First-principles data

At the PBEsol+DMFT level, NbRu (#59) shows a largest screened d-shell local moment in the paramagnetic phase of 0.138 μ_B, a max. instantaneous d moment of 1.732 μ_B and a quasiparticle mass renormalization of 1.160.
According to HISS, Ba5SrS2Se4 (#12) has a bulk modulus B_0 of 43 GPa.
At the HSE06+D3(BJ) level, AuAsS2 (#8) (lattice parameters set to AuPS2 values) shows a calculated VBM–CBM gap of 0.45 eV.
According to PET-OMat-S (machine-learned potential), Ti3Ni2PdGe3 (#38) has a bulk modulus B_0 of 152 GPa.
According to GGA-PBEsol, Li2HgGeS2Te2 (#5) has a softest optical mode frequency at q = 0 (negative if unstable) of 40.33 cm-1.
According to GGA-PBEsol, Au2GeSe3 (#9) has a softest optical mode frequency at q = 0 (negative if unstable) of 23.34 cm-1.
According to HSE, indium(I) sulfide (#63) (under biaxial strain of -3% in the (001) plane) has a softest optical mode frequency at q = 0 (negative if unstable) of -52.56 cm-1.
At the r²SCAN level, CrNi3Zn2 (#123) (lattice parameters set to MoNi3Zn2 values) shows a DOS near E_F (about ±0.2 eV) of 0.724 states/eV per atom.
According to AFQMC, NaZnBN2 (#119) has an atomization energy per atom of 4.051 eV per atom.
According to HSE, Y2Ni2Te (#187) has an E_form of -0.85 eV per atom.
According to RPA@r2SCAN, aluminum monoxide (#139) has an E_form of -2.65 eV per atom.
According to GGA-PBEsol, Y2InCu3O6 (#12) (remark: without LO-TO splitting) has a maximum zone-center phonon frequency (no LO-TO splitting) of 665 cm-1.
According to r²SCAN, ZrTi3N4O2 (Amm2) has an E_form of -2.20 eV per atom.
According to HSE, HfPtCuSi2 (#119) has a DOS near E_F (about ±0.2 eV) of 0.178 states/eV per atom.
At the vdW-DF3-opt1 level, ZnCu3O4 (#221) (remark: doubtful: the cell and its end members may not have kept one structure) shows an excess enthalpy over a mechanical mixture of Fm-3m ZnO and Fm-3m CuO of 0.187 meV atom⁻¹.
According to rigid-ion Morse (force field), ordered Mg0.6Zn0.4O (#166) has an atomic volume of 9.3 Å³/atom.